crystal; method; result
As substituting for Si on the film side of the interface between Si and amorphous Ti0.50Si0.50 (sample 6, site 1, coordinated by 2 Ti and 4 Si); r2SCAN (our DFT code, on VASP's structure, cutoff ev: 600); "segregation energy with respect to a bulk site -0.51 eV; electron Schottky barrier shift ΔφBn -0.130 eV"
In-on-Si substitution with 3 Ti, 2 Ge and 1 Si neighbours at the a-Ti0.62(Si,Ge)0.38-on-Si0.5Ge0.5 contact (layer 1, site 1, sample 3); r2SCAN (our DFT code, on VASP's structure, k points: 4, spin orbit: False); "segregation energy with respect to a bulk site -1.00 eV; electron Schottky barrier shift ΔφBn -0.05 eV"
Si0.5Ge0.5/amorphous Ti0.50(Si,Ge)0.50 interface (sample 13) with Sn in place of Si at site 1 of layer 2 (neighboring atoms: 1 Ge and 3 Si); r2SCAN (VASP, relaxed, k points: 4, spin orbit: False); "segregation energy with respect to a bulk site 0.08 eV; electron Schottky barrier shift ΔφBn 0.000 eV; dopant-induced volume change ΔV 7.63 Å^3"
P for Si in plane 5 (site 3, with 4 Si as neighbours) at a contact of amorphous Ti0.50(Si,Ge)0.50 on Si0.5Ge0.5, wide sample 4; HSE06 (VASP, unrelaxed); "segregation energy with respect to a bulk site -0.56 eV; electron Schottky barrier shift ΔφBn -0.404 eV"
Sb substituting for Si in plane 4 (site 6, 4 Si neighbors) at the a-Ti0.50Si0.50/Si interface, wide sample 6; r2SCAN (VASP, relaxed, k points: 3, spin orbit: False); "segregation energy with respect to a bulk site -0.49 eV; electron Schottky barrier shift ΔφBn -0.381 eV; dopant-induced volume change ΔV 6.99 Å^3"
B substituting for Ge on the film side of the interface between Ge and amorphous Ti0.50Ge0.50 (sample 3, site 5, coordinated by 5 Ti and 3 Ge); r2SCAN (VASP, relaxed); "segregation energy with respect to a bulk site 0.44 eV; electron Schottky barrier shift ΔφBn 0.013 eV; dopant-induced volume change ΔV -4.75 Å^3"
Se-on-Si substitution with 1 Ti, 2 Ge and 2 Si neighbours at the a-Ti0.62(Si,Ge)0.38-on-Si0.5Ge0.5 contact (layer 2, site 3, sample 2); r2SCAN (our DFT code, on VASP's structure); "segregation energy with respect to a bulk site -1.73 eV; electron Schottky barrier shift ΔφBn -0.133 eV"
substitutional S on Si site 1 of plane 1, with 4 Si nearest neighbors, in sample 20 of an amorphous Ti0.50Si0.50 contact to Si; HSE06+SOC; "segregation energy with respect to a bulk site -1.20 eV; electron Schottky barrier shift ΔφBn -0.410 eV"
Al_Si at the a-Ti0.50Si0.50/Si interface (wide sample 9, layer 1, site 5, nearest neighbors: 2 Ti, 3 Si); r2SCAN (VASP, unrelaxed, cutoff ev: 450, datasets: semicore); "segregation energy with respect to a bulk site -1.05 eV; electron Schottky barrier shift ΔφBn 0.071 eV"
substitutional P on Si site 1 of plane 3, with 4 Si nearest neighbors, in sample 2 of an amorphous Ti0.33Si0.67 contact to Si; r2SCAN (VASP, relaxed); "segregation energy with respect to a bulk site -0.6 eV; electron Schottky barrier shift ΔφBn -0.555 eV; dopant-induced volume change ΔV 0.793 Å^3"
Si0.5Ge0.5/amorphous Ti0.50(Si,Ge)0.50 interface (sample 11) with Sb in place of Si at site 2 of layer 1 (neighboring atoms: 2 Ge and 2 Si); HSE06+SOC; "segregation energy with respect to a bulk site -1.12 eV; electron Schottky barrier shift ΔφBn -0.550 eV"
P-on-Si substitution with 1 Ni, 2 Ge and 2 Si neighbours at the a-Ni0.50(Si,Ge)0.50-on-Si0.5Ge0.5 contact (layer 2, site 4, sample 4); HSE06+SOC; "segregation energy with respect to a bulk site -1.23 eV; electron Schottky barrier shift ΔφBn -0.171 eV"
Si0.5Ge0.5/amorphous Ti0.50(Si,Ge)0.50 interface (sample 2) with Ga in place of Si at site 1 of layer 3 (neighboring atoms: 2 Ge and 2 Si); HSE06+SOC; "segregation energy with respect to a bulk site -0.69 eV; electron Schottky barrier shift ΔφBn 0.316 eV"
interstitial C in an amorphous Ti0.50Si0.50 contact film on Si (site 2, coordinated to 1 Ti, sample 4); HSE06+SOC; "segregation energy with respect to a bulk site -1.07 eV; electron Schottky barrier shift ΔφBn 0.260 eV"
substitutional Sb on Si site 1 of plane 4, with 4 Si nearest neighbors, in sample 1 of an amorphous Pt0.50Si0.50 contact to Si; r2SCAN (our DFT code, on VASP's structure); "segregation energy with respect to a bulk site -0.63 eV; electron Schottky barrier shift ΔφBn -1.089 eV"
sample 23 of the Si0.5Ge0.5/amorphous Ti0.50(Si,Ge)0.50 junction with As in place of Si at site 1 of plane 3 (coordination shell: 4 Si); r2SCAN (our DFT code, on VASP's structure, k points: 4); "segregation energy with respect to a bulk site -0.62 eV; electron Schottky barrier shift ΔφBn -0.590 eV"
substitutional B on Si site 4 of plane 4, with 4 Si nearest neighbors, in sample 4 of an amorphous Ti0.33Si0.67 contact to Si; HSE06+SOC; "segregation energy with respect to a bulk site -0.14 eV; electron Schottky barrier shift ΔφBn 1.01 eV"
S in a void on the film side of the a-Hf0.50Si0.50/Si interface (sample 4, site 3, coordinated by 1 Hf and 5 Si); r2SCAN (VASP, relaxed); "segregation energy with respect to a bulk site -2.24 eV; electron Schottky barrier shift ΔφBn -0.108 eV; dopant-induced volume change ΔV 10.3 Å^3"
Si/amorphous Hf0.50Si0.50 interface (sample 3) with B in place of Si at site 2 of layer 1 (neighboring atoms: 3 Hf and 3 Si); r2SCAN (VASP, unrelaxed, spin orbit: False); "segregation energy with respect to a bulk site -1.30 eV; electron Schottky barrier shift ΔφBn 0.097 eV"
P for Si in plane 2 (site 2, with 4 Si as neighbours) at a contact of amorphous Co0.50Si0.50 on Si, sample 2; HSE06+SOC; "segregation energy with respect to a bulk site -1.23 eV; electron Schottky barrier shift ΔφBn -0.450 eV"
Si0.5Ge0.5/amorphous Ti0.62(Si,Ge)0.38 interface (sample 1) with C in place of Si at site 1 of layer 4 (neighboring atoms: 2 Ge and 2 Si); r2SCAN (VASP, relaxed); "segregation energy with respect to a bulk site 0.06 eV; electron Schottky barrier shift ΔφBn -0.024 eV; dopant-induced volume change ΔV -15.6 Å^3"
B substituting for Ge in plane 2 (site 6, 3 Ge and 1 Si neighbors) at the a-Ti0.50(Si,Ge)0.50/Si0.5Ge0.5 interface, wide sample 6; r2SCAN (our DFT code, on VASP's structure); "segregation energy with respect to a bulk site -0.29 eV; electron Schottky barrier shift ΔφBn 0.147 eV"
substitutional Se on Si site 1 of plane 1, with 4 Si nearest neighbors, in sample 2 of an amorphous Ti0.33Si0.67 contact to Si; HSE06+SOC; "segregation energy with respect to a bulk site -1.64 eV; electron Schottky barrier shift ΔφBn -0.467 eV"
As for Ge in plane 3 (site 1, with 4 Ge as neighbours) at a contact of amorphous Ti0.50Ge0.50 on Ge, sample 2; HSE06+SOC; "segregation energy with respect to a bulk site -0.7 eV; electron Schottky barrier shift ΔφBn -0.371 eV"